DFT results

HSE06 hybrid DFT gives the Ni_Hf defect in monoclinic hafnium dioxide (charge +1, spin 1/2, about C1 symmetry, nucleus: Hf with 7 O at 2.04 to 2.37 Å, 2.37 Å from the atom with the most spin) (remark: hardly checked against measurements for such a metal; a lower, rearranged state exists; the ground state is unsure; the isotropic part lacks core polarization) a principal ¹⁷⁷Hf hyperfine value (smallest in size) of -10.2 MHz, a principal ¹⁷⁷Hf hyperfine value (middle in size) of -10.6 MHz and a principal ¹⁷⁷Hf hyperfine value (largest in size) of -11.9 MHz.